1. (101) surface of α-cristobalite SiO2 with 4.9 Q³ silanols per nm², reaction O-Al(OiPr)2* + H2O → O-Al(OH)(OiPr)* + iPrOH (co-reactant's ligand exchange; following O-H* + Al(OiPr)3 → O-Al(OiPr)2* + iPrOH; the grafted Al is bonded to one O and one OH of the surface), 1.63 nm² cell: transition-state theory on HSE06-D3(BJ)//r2SCAN+rVV10 (remark: r2SCAN+rVV10 missed its lab check on barriers; the products lie above the transition state) log10 k for the surface reaction of the adsorbed reactant (k in s⁻¹, 100 °C) 9.7, log10 k for the surface reaction of the adsorbed reactant (k in s⁻¹, 200 °C) 10.3, log10 k for the surface reaction of the adsorbed reactant (k in s⁻¹, 300 °C) 10.7, log10 k for the surface reaction of the adsorbed reactant (k in s⁻¹, 400 °C) 11.0